First-principles data

At the r2SCAN on r2SCAN+rVV10 geometries level, a Si atom (in SiH3; bonded to 3 H, and to N of the surface) of the adsorbed product of the step N-H* + SiH3(NiPr2) → N-SiH3* + HNiPr2 on TiN(111) slab capped by a complete layer of NH in place of the next N plane (coverage 1.08 per nm²) (remark: an idealized termination; the product may have lower forms) shows an initial-state Bader charge of Si (no core hole) of 2.73 e. At the ωB97M-V//ωB97X-D3(BJ) level, the reactant complex of the gas-phase silylation Cu(iPr-amd) + Si2Cl6 → Cu(SiCl3) + SiCl3N(C(CH3)(NCH(CH3)2))(CH(CH3)2) (singlet; iPr-amd: N,N'-diisopropylacetamidinate) (remark: not checked against measurements) shows a H_rel (298 K, separated reactants as zero) of -137.7 kJ mol⁻¹. According to r2SCAN+rVV10, the ligand transfer O* + COF2 → O-COF* + F*, which hands F to a top Mg atom (originally bonded to 5 O) on bare MgO(100) (1.41 nm² cell) (remark: not checked against measurements) has a reactant adsorption energy before reaction (negative means binding) of -1.52 eV and a ΔE_rxn (separated reactants → product) of -0.81 eV. According to RPBE//rev-vdW-DF2, H abstraction from Ru(CH₃CH(CH₂)CH₃)F₄* yielding Ru(CH₃C(CH₂)CH₃)F₄* + H* on Al/Ru-terminated RuAl(110) (remark: this method puts whole depositions too far uphill) has a reaction energy with each species adsorbed separately of -0.42 eV. At the HSE06//r2SCAN+rVV10 level, a rearranged form of amorphous Si₃N₄ with F and NH, after replacing 5.2 N per nm² by 3 F each (1.16 nm² cell) (remark: a rebuilt layer, which a real surface needn't reach; one patch of a glass that a learned potential made) shows a shift of the vacuum level from the unmodified surface, relative to the potential deep in the slab of 1.08 eV. According to r2SCAN meta-GGA, an α-In₂Se₃-type Al₂Se₂Te monolayer ordered Se-Al-Te-Al-Se upward (uniform polarization reversal at fixed lattice) (remark: not checked against measurements) has a polarization reversal barrier of 80.20 meV per 5-atom cell. According to r2SCAN+rVV10, a Si atom (in C4H11NSi; bonded to 2 H and N, and to 3 Mo of the surface) of reacted SiH3(NEt2) (split into C4H11NSi (on Mo) and 2 × H (on Mo)) on Mo(110) (clean surface) (coverage 0.89 per nm²) (remark: other products may be lower) has a length of the shortest silicon–hydrogen bond of 1.49 Å, a Si-H bond length (max) of 1.63 Å, an interatomic distance between bonded Si and N atoms of 1.85 Å, a shortest Si–Mo bond length to the surface of 2.50 Å, a max. Si-Mo bond length (adsorbate-substrate) of 2.71 Å and a vertical position with respect to the top non-H surface atom prior to adsorption of 2.1 Å. According to r2SCAN meta-GGA, amorphous indium gallium zinc oxide (In:Ga:Zn = 5:1:6 in atomic ratio) with interstitial fluorine (charge -1, as a fluoride ion, with F bonded to Zn at 2.07 Å, Zn at 2.11 Å, In at 2.19 Å) (remark: a learned potential made the glass) has an ω_max of the defect (harmonic, host fixed) of 370 cm⁻¹ and an atoms-in-molecules (AIM) charge on that fluorine atom of -0.80 e.